Task: estimate the rev-vdW-DF2 result for the band of the symmetric N-C stretch of CH2 bonded to C and N (mixed with the Si-N stretch of N bonded to two C and Si; C-C stretch of CH3 bonded to C; one mode per cell) at the reacting site after the step O-H* + SiMe3(NEt2) → O-SiMe2(NEt2)* + CH4 on alpha-cristobalite SiO2 (101) surface carrying 4.9 × 10¹⁴ single silanols/cm² (1.6 nm² cell) (remark: such values missed their lab check in r2SCAN+rVV10; the product may have lower forms).
Answer: harmonic wavenumber 868 cm-1